transition-state theory on ωB97M-V//r2SCAN+rVV10 run on Si(100)-(2×1), with one H on each dimer atom, reaction Si-H* + InMe3 → Si-InMe2* + CH4 (ligand exchange on a hydrogen-ended surface), 1.18 nm² cell (remark: not checked against measurements) finished: log10 of the rate of crossing the barrier in s⁻¹ (from the gas at 1 Torr, per free site, 100 °C) = -12.0, log10 of the rate of crossing the barrier in s⁻¹ (from the gas at 1 Torr, per free site, 200 °C) = -9.4, log10 of the rate of crossing the barrier in s⁻¹ (from the gas at 1 Torr, per free site, 300 °C) = -7.7, log10 of the rate of crossing the barrier in s⁻¹ (from the gas at 1 Torr, per free site, 400 °C) = -6.5, log10 of the rate constant of crossing the barrier in s⁻¹ (from the adsorbed state, 100 °C) = -5.9, log10 of the rate constant of crossing the barrier in s⁻¹ (from the adsorbed state, 200 °C) = -2.1